DFT results

TiMo in Pm-3m, No. 221
functional: DFT-LDA
density: 8.036 g/cm³
mean distance to the nearest neighbour: 2.683 Å
lattice constant a: 3.098 Å
shortest distance from Mo to another atom: 2.683 Å

Al$_{3}$P$_{2}$As in Cm, No. 8
functional: DFT (r2SCAN)
density: 2.837 g/cm³
mean distance to the nearest neighbour: 2.383 Å
lattice constant a: 14.53 Å
lattice constant b: 3.910 Å
lattice constant c: 9.329 Å
β of the conventional cell: 105.7 °

TaTiC$_{2}$ in P6$_{3}$mc, No. 186, under 5 GPa
functional: DFT (PBEsol)
density: 8.699 g/cm³
mean distance to the nearest neighbour: 2.070 Å
mean distance from the Ti site to its 4 nearest neighbours: 2.095 Å

ReSTe in R3m, No. 160
functional: PBE+D3(BJ)
density: 9.853 g/cm³
mean distance to the nearest neighbour: 2.506 Å
lattice constant a: 3.208 Å
lattice constant c: 19.63 Å
mean distance from the Re site to its 3 nearest neighbours: 2.351 Å